Calculated properties

Al1 Br4 Li1 (Cmmm, No. 65), neutral V_Li, 48-atom cell, μi = μi(pure element); revPBE (remark: doubtful: it includes the strain energy of another functional's geometry); defect formation enthalpy ΔHf 3.34 eV
wurtzite AlN (P6_3mc, No. 186), (10-10) surface, slab thickness = 5.4 Å; PW91; electron affinity (EA) 3.22 eV [experiment: AlN (wurtzite, P63mc): electron affinity 1.9 eV (298 K)]
geikielite (MgTiO3), neutral Ti_Mg, 40-atom cell, μi = μi(pure element); DFT-LDA (remark: doubtful: it includes the strain energy of another functional's geometry); defect formation enthalpy ΔHf 0.32 eV
As1 Nb1 P1 Ta1 (Imm2, No. 44); optB88-vdW; N(E) within ~0.2 eV of EF 0.164 states/eV per atom
Ge1 O4 Sn1 (Cmmm, No. 65); B3LYP; calculated E_gap 3.41 eV
Hf2 Ni2 Sn1 (P4/mbm, No. 127); DFT (PBE); calculated E_gap 0.00 eV
Ir1 Ni1 Si2 (Pmn2_1, No. 31), (100) surface, slab thickness = 7.0 Å; DFT (PBE); mean nearest-neighbour (NN) spacing 2.308 Å; film thickness (nucleus to nucleus) 5.109 Å; shortest interatomic distance 2.245 Å
Ge1 Si2 (C2/m, No. 12), neutral V_Ge, supercell of 36 atoms; DFT (PBEsol); mean radial shift ⟨Δr⟩ of the defect's first neighbours (negative if inward) -0.239 Å; largest displacement of a host atom 0.292 Å
Al5 Ga4 In3 Se10 Te2, sheet; PET-OMat-S (machine-learned potential); mixing energy relative to isostructural In4Ga2TeSe5 and Al4Ga2TeSe5 sheets -0.974 meV per atom
GaAl4As3Sb2 (Cm), Si substituting for Sb (site 1 of 2), 1 in 6; SCAN (remark: doubtful); total magnetization of the cell 0.021 μB; largest single-site spin moment (m_max) 0.002 μB
Co1 Ge1 Ni1 Si1 (P4mm, No. 99), (110) surface, slab thickness = 4.4 Å; PET-OMat-S (machine-learned potential); E_surf 0.94 J m⁻²
WGeSi (I4mm), (100) surface, 4.9 Å film; WC; WF 4.71 eV
Ge3 Si2 Sn1 (Pmn2_1, No. 31), (100) surface, H-terminated 8.1 Å slab; HSE06 hybrid DFT; calculated minimum direct band gap 1.841 eV
O1 P1 Y1 Zn1 (R-3m, No. 166), (11-20) surface, slab thickness = 9.6 Å; DFT (PBEsol); ionization energy 4.16 eV
Ca1 Si1 Sr1 (Pnma, No. 62), neutral V_Si, 24-atom cell, μi = μi(pure element); optB86b-vdW (remark: doubtful: it includes the strain energy of another functional's geometry); defect formation enthalpy ΔHf 2.77 eV
beta-GaAlO3, (001) surface, slab thickness = 11.1 Å; DFT (PBEsol); electron affinity (EA) 4.82 eV
B2 WMo (Pm-3m), (110) surface, 8.9 Å film; DFT (PBEsol); E_surf 3.36 J m⁻²
Ag1 Co2 (I4/mmm, No. 139), (110) surface, slab thickness = 9.4 Å; EAM (force field); E_surf 1.46 J m⁻²
Mo1 Nb1 Se4 (Cm, No. 8), sheet, 3 ML; DFT (PBE); WF 5.54 eV
Cd3 S4 Zn1 (P3m1, No. 156), neutral Zn_i, biaxial ε∥ = -2.4%, (0001) plane in the ordered lattice's basis, cell size 32 atoms, μi at pure-element values; RPBE (remark: doubtful: it includes the strain energy of another functional's geometry); defect formation enthalpy ΔHf 3.31 eV
In1 Sb1 Se1 Te2 (R3m, No. 160); PET-OMAD-S (machine-learned potential) (remark: doubtful: it includes the strain energy of another functional's geometry); enthalpy of formation -0.24 eV/atom
I2 Sr1 (Pnma, No. 62), neutral V_I (3-fold site), Sr-rich limit, 24-atom supercell; DFT (PBE); defect formation enthalpy ΔHf 0.77 eV
white tin (Sn), (100) surface, slab thickness = 14.8 Å; DFT (PBEsol); WF 4.19 eV [experiment: work function 4.4 eV ((100) face)]
B1 PbSe, As_Se, 1/16 substitution; DFT (PBEsol); unit-cell parameter a 6.082 Å; average nearest-neighbor distance at the 6-coordinate dopant site 2.980 Å; volumetric strain based on volume per atom -0.757 %
Au2 Ba1 O4 Pb1 (C2/m, No. 12), (010) surface, slab thickness = 3.8 Å; DFT (PBE); ionization energy 5.42 eV
Bi3 Sb1 Te6, neutral V_Te (site 1 of 6) in a sheet, supercell of 20 atoms; PBEsol+D3; ionization energy 4.96 eV
alpha-CuInSe2, (110) surface, slab thickness = 12.2 Å; PBE+D3(BJ); electron affinity (EA) 4.46 eV [experiment: CuInSe2 (I-42d): electron affinity 4.58 eV]
ZrO2 (P42/nmc); DFT (PBE); electron band mass 0.81 m0
Ag2 Au3 In3 Pd4 (Imm2, No. 44), (010) surface, slab thickness = 18.9 Å; r2SCAN meta-GGA; N(E) within ~0.2 eV of EF 0.358 states/eV per atom
InGaSeTe (R3m); MACE-MPA-0+D3(BJ) (machine-learned potential); mean atomic volume 28.9 A^3/atom
GeSb2STe3, sheet; DFT-LDA; calculated E_gap 0.23 eV
marcasite-type OsP2, (010) surface, slab thickness = 8.8 Å; r2SCAN meta-GGA; electron affinity (EA) 5.12 eV